PBEsol gives Ba4Te3Se [Pm-3m] a D$_{calc}$ of 5.182 g/cm3, an average nearest-neighbor distance of 3.434 angstrom, an a-axis lattice constant of 6.868 angstrom, an average distance from Te to its 6 nearest neighbors of 3.434 angstrom and an average distance from Se to its 6 nearest neighbors of 3.434 angstrom.

PBE predicts that Ga$_{2}$Al$_{2}$N$_{2}$AsP [P2, no. 3] has a D$_{calc}$ of 4.239 g/cm3, an average nearest-neighbor distance of 2.101 angstrom, an a-axis lattice constant of 5.043 angstrom, a lattice parameter b of 5.026 angstrom, a cell parameter along the c axis of 5.060 angstrom and a lattice parameter β (conventional cell) of 90.17 deg.

PBEsol predicts that GeHfN$_{2}$O [Cm, no. 8] has a D$_{calc}$ of 6.340 g/cm3, an average nearest-neighbor distance of 1.846 angstrom, an a-axis lattice constant of 5.606 angstrom, a lattice parameter b of 10.23 angstrom, a cell parameter along the c axis of 5.462 angstrom and a lattice parameter β (conventional cell) of 99.14 deg.

PBE predicts that Mn3CuAu2Sn2 [Amm2] has a D$_{calc}$ of 10.54 g/cm3, an average nearest-neighbor distance of 2.781 angstrom, an a-axis lattice constant of 4.482 angstrom, a lattice parameter b of 5.824 angstrom, an average distance from Cu to its 12 nearest neighbors of 2.884 angstrom and an average distance from Au to its 12 nearest neighbors of 2.893 angstrom.

PBEsol predicts that AlGaO$_{3}$ [Cm, no. 8] has a D$_{calc}$ of 4.804 g/cm3, an average nearest-neighbor distance of 1.827 angstrom, an a-axis lattice constant of 12.04 angstrom, a lattice parameter b of 2.984 angstrom, a cell parameter along the c axis of 5.738 angstrom and a lattice parameter β (conventional cell) of 103.9 deg.

PBEsol predicts that ZrTaW$_{2}$Si$_{8}$ [C222, no. 21] has a D$_{calc}$ of 8.369 g/cm3, an average nearest-neighbor distance of 2.529 angstrom, an a-axis lattice constant of 8.403 angstrom, a lattice parameter b of 8.620 angstrom, a cell parameter along the c axis of 4.736 angstrom and an average distance from Zr to its 14 nearest neighbors of 2.856 angstrom.

PBE predicts that Ga7As3PSb3 [P1] has a D$_{calc}$ of 5.114 g/cm3, an average nearest-neighbor distance of 2.499 angstrom, an a-axis lattice constant of 7.225 angstrom, a lattice parameter b of 7.231 angstrom, a cell parameter along the c axis of 7.236 angstrom and an average distance from As to its 4 nearest neighbors of 2.507 angstrom.

r2SCAN gives Hf2TaNb2N5 [Imm2] a D$_{calc}$ of 11.93 g/cm3, an average nearest-neighbor distance of 2.202 angstrom, an a-axis lattice constant of 3.127 angstrom, a lattice parameter b of 4.408 angstrom, a cell parameter along the c axis of 16.04 angstrom and an average distance from Hf to its 6 nearest neighbors of 2.206 angstrom.

PBE predicts that Al4AsPSb2 [Pm] has a D$_{calc}$ of 3.667 g/cm3, an average nearest-neighbor distance of 2.490 angstrom, an a-axis lattice constant of 5.889 angstrom, a lattice parameter b of 4.186 angstrom, a cell parameter along the c axis of 8.400 angstrom and a lattice parameter β (conventional cell) of 90.02 deg.

PBE gives Pb3Si2GeC6 [P31m] a D$_{calc}$ of 7.745 g/cm3, an average nearest-neighbor distance of 2.000 angstrom, an a-axis lattice constant of 5.956 angstrom, a cell parameter along the c axis of 5.740 angstrom, an average distance from Si to its 4 nearest neighbors of 1.979 angstrom and an average distance from Ge to its 4 nearest neighbors of 2.112 angstrom.

PBEsol gives ordered ScIn$_{0.5}$Ga$_{0.5}$O$_{3}$ [R3, no. 146] a D$_{calc}$ of 5.404 g/cm3, an average nearest-neighbor distance of 2.017 angstrom, an a-axis lattice constant of 5.272 angstrom, a cell parameter along the c axis of 14.19 angstrom, an average distance from In to its 6 nearest neighbors of 2.199 angstrom and an average distance from Ga to its 6 nearest neighbors of 2.023 angstrom.

PBE predicts that ordered Hf$_{0.5}$Zr$_{0.5}$AlN$_{2}$ [P2/m, no. 10] has a D$_{calc}$ of 7.497 g/cm3, an average nearest-neighbor distance of 2.134 angstrom, an average distance from Zr to its 6 nearest neighbors of 2.317 angstrom and an average distance from Hf to its 6 nearest neighbors of 2.286 angstrom.